First-principles data

Calculations on the reaction PH2C(CH3)3(g) → PHC(CH3)3* + H* (dissociative adsorption) at the two atoms of one dimer (bare Si and bare Si) on 2×1-reconstructed Si(001), otherwise Cl-terminated (in-plane supercell area 2.36 nm²) with HSE06-D3(BJ)//r²SCAN+rVV10 (remark: r2SCAN+rVV10 missed its lab check on barriers) yield an activation barrier (from the adsorbed state) of 1.03 eV, a transition-state energy (relative to the separated reactants) of -1.24 eV and a reverse barrier of 1.22 eV.
Calculations on the reaction O-HfCl3* + glycol → O-HfCl2(OCH2CH2OH)* + HCl (co-reactant's ligand exchange; following O-H* + HfCl4 → O-HfCl3* + HCl; the grafted Hf is bonded to one O and one OH of the surface) on alpha-cristobalite SiO2 (101) surface, single silanol coverage 4.9 /nm² (in-plane supercell area 1.63 nm²) with rev-vdW-DF2//r²SCAN+rVV10 (remark: r2SCAN+rVV10 missed its lab check on barriers; a lower path may exist) yield an activation barrier (from the adsorbed state) of 0.72 eV, a transition-state energy (relative to the separated reactants) of -0.73 eV, a reverse barrier (from the adsorbed products) of 0.11 eV and an overall barrier (largest rise from any state to a later one, desorption included) of 1.04 eV.